First-principles data

We ran LDA on ordered Zr0.5Ti0.5Te2 (P2/m) and found that its frequency of the lowest Γ-point optical mode (negative values denote imaginary frequencies) is 83.76 cm-1.

We ran LDA on KICl2 (R-3m) and found that its frequency of the lowest Γ-point optical mode (negative values denote imaginary frequencies) is 19.02 cm-1.

We ran PBEsol on Cu2In4BiSbTe4 (C222) and found that its frequency of the lowest Γ-point optical mode (negative values denote imaginary frequencies) is 27.74 cm-1.

We ran HISS on Ti2Nb2Ru (R-3m) and found that its frequency of the lowest Γ-point optical mode (negative values denote imaginary frequencies) is 153.9 cm-1.

When SrCuAgPbSSe3 (P1) is calculated with r²SCAN, the frequency of the lowest Γ-point optical mode (negative values denote imaginary frequencies) is 23.26 cm-1.

We ran PBEsol on Sr3PbS4 (Pmmm) (lattice parameters set to Sr3PbSe4 values) and found that its frequency of the lowest Γ-point optical mode (negative values denote imaginary frequencies) is -68.12 cm-1, its mean electronic dielectric constant ε_∞ is 6.162 and its directionally averaged long-wavelength refractive index is 2.482.

We ran PET-OMat-S (machine-learned potential) on In2Ga2PSbAs2 (Pm) (on the lattice of In2Al2PSbAs2) and found that its frequency of the lowest Γ-point optical mode (negative values denote imaginary frequencies) is 49.75 cm-1.

When Li2TaBiO6 (R3) is calculated with r²SCAN, the frequency of the lowest Γ-point optical mode (negative values denote imaginary frequencies) is 162.7 cm-1.